We ran DFT (r2SCAN) on the (11-20) surface of Y5P4Sb [R-3m] (8.0 Å film) and found that its E_vac − EF is 3.79 eV.
We ran hybrid DFT (HSE06) on the MgLaNO (100) surface [No. 29] (11.4 Å film) and found that its calculated band gap is 2.52 eV.
We ran hybrid DFT (HSE06) on Au substituting for Cu in CuAl7 [P4/mmm] (1 in 4) (remark: doubtful) and found that its DOS within ~0.4 eV of EF is 0.296 states/eV per atom.
Experiment gives CdSiP2 (I-42d) a band gap of 2.2 eV. When CdSiP₂ chalcopyrite is calculated with DFT (LDA), the calculated maximum gap around the Fermi energy is 1.276 eV and the calculated energy gap between occupied and unoccupied states is 1.276 eV.
We ran PBEsol+DMFT on the (11-20) surface of TiAuAl [P63/mmc] (6.6 Å film) and found that its calculated band gap is 0.00 eV.
When N substituting for O (site 6 of 6) in Pb2HfTiO6 [P-1] (1 in 24) is calculated with DFT (r2SCAN), the total magnetic moment per cell is 1 μB and the largest atomic spin magnetic moment is 0.653 μB.
When a neutral interstitial B atom (Bᵢ) in TaNb₆C₃N₄ [No. 8] (42-atom cell) is calculated with BEEF-vdW, the DOS within ~0.4 eV of EF is 0.375 states/eV per atom.
We ran HSE12 on Hf₃PtS₈ (hafnium platinum sulfide) [No. 10] and found that its electron band mass is 0.66 mₑ.
We ran hybrid DFT (HSE06) on Al substituting for Ni in NiMn2Te4 [I41/amd] (1 in 4) (remark: doubtful) and found that its total magnetic moment per cell is 27.74 μB and its largest atomic spin magnetic moment is 4.090 μB.
When the (101̄0) surface of Ti₂Cu₃Si (titanium copper silicide) [No. 194] (12.6 Å film) is calculated with DFT (r2SCAN), the E_vac − EF is 3.98 eV.
When the intermetallic Zr₂Zn₃ (001) surface [No. 63] (6.3 Å film) is calculated with MACE-MPA-0 (machine-learned potential), the E_surf is 1.54 J m-2.
We ran DFT-PBEsol on a neutral Mn antisite on the Ca site (MnCa) in a sheet of Ca₂MnI₆ (calcium manganese iodide) (36-atom cell) and found that its ionization potential (IP) is 5.79 eV.
When a neutral Y antisite on the Sc site (YSc) (site 3 of 5) in YSc₅InN₇ (yttrium scandium indium nitride) [No. 8] (28-atom cell, from the pure elements) is calculated with PET-OMat-S (machine-learned potential), the ΔEf is 0.58 eV.
We ran DFT (r2SCAN) on the (0001) surface of Cu₃Si (copper silicide) [No. 194] (4.1 Å film) (remark: doubtful) and found that its DOS within ~0.2 eV of EF is 0.408 states/eV per atom.
When the intermetallic HfAu₂Al (101̄0) surface [No. 194] (3.8 Å film) is calculated with r²SCAN+SOC, the DOS within ~0.2 eV of EF is 1.046 states/eV per atom.
We ran PET-MAD-S 1.6 (machine-learned potential) on Fr4K2I3Cl3 [P-3m1] and found that its mean atomic volume is 46.7 A^3/atom.
We ran DFT-PBEsol on a neutral Ba vacancy (14-fold site) in Ba5Ge2Bi [I4/mcm] (32-atom cell) and found that its DOS within ~0.4 eV of EF is 0.589 states/eV per atom.
We ran DFT (LDA) on the (101̄0) surface of TiMoC₂ (titanium molybdenum carbide) [No. 166] (5.3 Å film) and found that its calculated band gap is 0.00 eV.
We ran hybrid DFT (HSE06) on a neutral Al vacancy (VAl) in intermetallic CaPtZnAl₂ [No. 107] (25-atom cell, from the pure elements) (remark: doubtful: it includes the strain energy of another functional's geometry) and found that its ΔEf is 1.77 eV.
When a neutral Cu vacancy (VCu) (2-fold site) in Cu₄In₃AlO₈ (copper indium aluminum oxide) [No. 12] (32-atom cell) is calculated with DFT (r2SCAN), the average outward relaxation of the first-neighbor shell around the defect is -0.013 Å and the maximum atomic displacement in the host lattice is 0.113 Å.
We ran DFT-PBEsol on the (10-10) surface of UPdGa [P-62m] (17.6 Å film) and found that its E_surf is 1.81 J m-2.
We ran HSE06+D3(BJ) on VAl₂Cl₈ (vanadium aluminum chloride) [No. 15] and found that its calculated maximum gap around the Fermi energy is 4.572 eV, its calculated energy gap between occupied and unoccupied states is 4.572 eV and its largest atomic spin magnetic moment is 2.662 μB.
When a neutral As-on-Rh antisite (4-fold site) in MnRh6SiAs3 [P-6m2] (33-atom cell, from the pure elements) is calculated with MACE-MPA-0 (machine-learned potential), the ΔEf is 2.44 eV.
When W on the Ti site (WTi) in Ti₂NbTa₂C₅ (titanium niobium tantalum carbide) [No. 166] (1 in 8) is calculated with DFT-PBEsol, the energy of substitution is 1.58 eV.